Computed values

Task: estimate the transition-state theory on optB88-vdW//r²SCAN+rVV10 result for the reaction N-H* + PH2(tBu) → N-PH2* + isobutane (PH2(tBu) = (tert-butyl)phosphine) on amorphous Si3N4 with 4.3×10¹⁴ cm⁻² NH2 and 4.3×10¹⁴ cm⁻² NH (10 Pa gas pressure, 1.16 nm² cell) (remark: r2SCAN+rVV10 missed its lab check on sticking probabilities; its edge-sharing tetrahedra may be unusually reactive; one patch of a glass that a learned potential made; the slab has a lower form; with estimated vibrations).
Answer: log10 of the net rate per site in s⁻¹, ignoring competing reactions (150 °C) -25.9, log10 of the net rate per site in s⁻¹, ignoring competing reactions (250 °C) -21.1, log10 of the net rate per site in s⁻¹, ignoring competing reactions (350 °C) -17.8 and log10 of the net rate per site in s⁻¹, ignoring competing reactions (450 °C) -15.4

Q: What does r²SCAN give for the hcp Ru(0001) / 15 atomic planes of N-terminated rock-salt TiN(111) / hcp Ru(0001) junction (listed from the bottom up, matched at 9:7:9 surface cells, strained by up to 1.6%, each crystal's close-packed rows turned from the last one's by 19° then 19°) (remark: an idealized interface)?
A: The net Bader charge per area of the lower Ru is 4.6 e/nm², the net Bader charge per area of the TiN is -9.1 e/nm² and the net Bader charge per area of the upper Ru is 4.6 e/nm².

Task: estimate the BEEF-vdW on rev-vdW-DF2 geometries result for an ordered monolayer of the silanetriol C8H20O3Si (O-H* + R-Si(OH)3 → O-Si(OH)2R* + H2O, R = octyl) on α-cristobalite SiO2(101) (4.9 single silanols/nm²) (coverage 4.9 molecules nm⁻², 2 per surface cell) (remark: this kind of calculation missed its lab check; such changes were mostly too negative; the silanes aren't cross-linked).
Answer: change in work function on coating (the step in the vacuum level, with no band bending) -0.21 eV

Task: estimate the r²SCAN result for Zn0.67Mg0.33O with 2.08% cation-site Ge doping compensated by 2.08% cation-site vacancies in the layered-hexagonal (h-BN-type) phase, layers held planar (fully relaxed Zn30Mg16GeO48 supercell, one special quasi-random structure) (remark: not checked against measurements).
Answer: energy relative to the wurtzite phase 34.3 meV per formula unit

Q: What does transition-state theory on optB88-vdW//r²SCAN+rVV10 give for 1,2-ethanedithiol adsorbed on amorphous Al2O3 with 7.2 OH per nm² (1.11 nm² cell) (remark: not checked against measurements; one patch of a glass that a learned potential made; the slab has a lower form)?
A: The Arrhenius activation energy of molecular desorption (250 °C) is 1.00 eV, the log10 of the rate constant of molecular desorption in s⁻¹ (150 °C) is 6.1, the log10 of the rate constant of molecular desorption in s⁻¹ (250 °C) is 8.4, the log10 of the rate constant of molecular desorption in s⁻¹ (350 °C) is 9.9 and the log10 of the rate constant of molecular desorption in s⁻¹ (450 °C) is 11.0.

Q: What does harmonic transition-state theory on RPBE//rev-vdW-DF2 give for CH3OH(ad) → CH2OH(ad) + H(ad) on Cp/Mo(110) (Cp precoverage 2.3 × 10¹⁴ cm⁻²) (supercell area of 1.75 nm²) (remark: any barrier to entering the layer is left out)?
A: The log10 of the reaction probability per collision from the gas (300 °C, if the layer doesn't block it) is -12.5.

Task: estimate the r²SCAN ΔSCF on r²SCAN+rVV10 geometries result for an F atom (in CF; bonded to C) of reacted CF2 (split into CF (on Ni and Si) and F (on Si)) on bare NiSi(010), in the setting Pnma, whose b is the shortest axis (coverage 0.89 per nm²) (remark: not checked against measurements; the thin slab distorts; the surface is metastable, as it has a lower form; other products may be lower).
Answer: core-level F 1s binding-energy shift (relative to F bonded to C in gaseous CF2, after adding the adsorbate-free surface's work function) -5.71 eV, initial-state part of the F 1s shift (relative to F bonded to C in gaseous CF2, after adding the adsorbate-free surface's work function) -1.92 eV and final-state (screening) part of the F 1s shift (relative to F bonded to C in gaseous CF2, after adding the adsorbate-free surface's work function) -3.79 eV

Task: estimate the HSE06 ΔSCF on r²SCAN+rVV10 geometries result for a surface Ge atom (bonded to 3 Ge, and to Si of the adsorbate; 0.4 Å below the adsorbate-free surface's top heavy atom) beside reacted trisilylamine (split into H8NSi3 (on Ge) and H (on Ge)) on clean Ge(100)-p(2×2) with buckled dimers (at a coverage of 0.78/nm²) (remark: its lab check passed, but had no case like this; a 3p hole stands in for the 3d one; other products may be lower).
Answer: core-level Ge 3d5/2 binding energy (from the vacuum level of the adsorbate-free surface, calibrated to one measured line) 33.95 eV and core-level Ge 3d5/2 binding-energy shift (relative to the substrate's own line) 0.12 eV